{"formula": "tetragonal Mg4NPCl2", "sg": "I-4m2", "xc": "AM05", "electron band mass [m_e]": 0.22}
{"formula": "monoclinic ordered Ga0.25Al0.75N", "sg": "Pm", "case": "(010)-plane biaxial strain: +1%", "xc": "PBE+D4", "electron band mass [m_e]": 0.27}
{"formula": "orthorhombic Sr2ZrTiO6", "sg": "Pmm2", "case": "under an applied pressure of 6 GPa", "xc": "PBEsol", "electron band mass [m_e]": 1.38}
{"formula": "monoclinic Ge6SeTe5", "sg": "Cm", "case": "ε_biax = +2% in the (001) plane, all other strains zero", "xc": "r2SCAN", "electron band mass [m_e]": 0.25}
{"formula": "rhombohedral ordered CdS0.6Se0.4", "sg": "R3m", "case": "(0001)-plane biaxial strain: +1%", "xc": "PBEsol", "electron band mass [m_e]": 0.08}
{"formula": "tetragonal Ba2HfPbO6", "sg": "P4/mmm", "case": "-2.4% axial strain in the [001] direction", "xc": "PBE", "electron band mass [m_e]": 0.19}
{"formula": "Pb2ZrSnO6", "sg": "I4mm", "xc": "PBEsol", "electron band mass [m_e]": 0.32}
{"formula": "orthorhombic BaSrHfZrO6", "sg": "Pmmm", "xc": "vdW-DF2", "electron band mass [m_e]": 0.54}
{"formula": "rhombohedral LuScAl2O6", "sg": "R3", "xc": "r2SCAN", "remark": "doubtful", "electron band mass [m_e]": 4.02}
{"formula": "hexagonal K6ZnSe4", "sg": "P63mc", "case": "under an applied pressure of 1.5 GPa", "xc": "PBE", "electron band mass [m_e]": 0.29}
{"formula": "ilmenite-type LiAsO3", "sg": "R-3", "xc": "PBEsol", "electron band mass [m_e]": 0.52}
{"formula": "tetragonal ordered Sc0.5Al0.5N", "sg": "P4/mmm", "case": "(110)-plane biaxial strain: +1.6%", "xc": "PBEsol", "electron band mass [m_e]": 0.20}
{"formula": "rhombohedral CdZn2In2O6", "sg": "R3m", "case": "(11-20)-plane biaxial strain: +1.6%", "xc": "rSCAN", "electron band mass [m_e]": 0.17}
{"formula": "trigonal Cd2Zn2S3Se", "sg": "P3m1", "xc": "PBEsol", "electron band mass [m_e]": 0.11}
{"formula": "monoclinic Ca3Al2N4", "sg": "C2/c", "xc": "PBE", "electron band mass [m_e]": 1.30}
{"formula": "monoclinic Ga2Al5As7", "sg": "C2", "case": "(100)-plane biaxial strain: +3%", "xc": "PBEsol", "electron band mass [m_e]": 0.07}
{"formula": "cubic Zn6MnO8", "sg": "Fm-3m", "xc": "PBE", "electron band mass [m_e]": 0.24}
{"formula": "LaPb2TaO6", "sg": "C2/m", "xc": "mBJ", "electron band mass [m_e]": 0.45}
{"formula": "MoO3", "case": "2D sheet", "xc": "PBEsol", "remark": "doubtful", "electron band mass [m_e]": 0.67}
{"formula": "ScAl3O6", "sg": "Cm", "case": "+1% biaxial strain in the (100) plane", "xc": "PBE", "remark": "doubtful", "electron band mass [m_e]": 1.58}
{"formula": "In2Ga2AlP5", "sg": "R3m", "case": "-2.4% biaxial strain in the (0001) plane", "xc": "r²SCAN+rVV10", "electron band mass [m_e]": 0.36}
{"formula": "rutile ZnF2", "case": "-1.5% axial strain in the [001] direction", "xc": "PBE", "electron band mass [m_e]": 0.44}
{"formula": "orthorhombic RbKAl2Cl8", "sg": "Cmmm", "xc": "rVV10", "electron band mass [m_e]": 0.46}
{"formula": "monoclinic In3Al2As4Sb", "sg": "Cm", "xc": "PBE", "electron band mass [m_e]": 0.03}
{"formula": "monoclinic TaVSe5", "sg": "Pm", "case": "(001)-plane biaxial strain: +2%", "xc": "LDA", "remark": "doubtful: the gap is so narrow that the bands may be inverted", "electron band mass [m_e]": 1.73}
{"formula": "rhombohedral Li2ZrWO6", "sg": "R3", "xc": "PBEsol", "remark": "doubtful", "electron band mass [m_e]": 1.26}
{"formula": "orthorhombic GaAl2Sb2As", "sg": "Imm2", "xc": "r2SCAN", "electron band mass [m_e]": 0.17}
{"formula": "rhombohedral PbZn3S4", "sg": "R3m", "xc": "PBE", "electron band mass [m_e]": 0.71}
{"formula": "hexagonal K5LiSe3", "sg": "P-62m", "xc": "r2SCAN", "electron band mass [m_e]": 0.33}
{"formula": "cubic Sn2ZrTiO6", "sg": "Fm-3m", "xc": "WC", "electron band mass [m_e]": 0.24}
{"formula": "MgZn2O3", "sg": "Imm2", "case": "+2% uniaxial strain along [010]", "xc": "vdW-DF", "electron band mass [m_e]": 0.25}
{"formula": "macedonite (PbTiO3)", "case": "under an applied pressure of 4 GPa", "xc": "PBEsol", "remark": "doubtful", "electron band mass [m_e]": 0.71}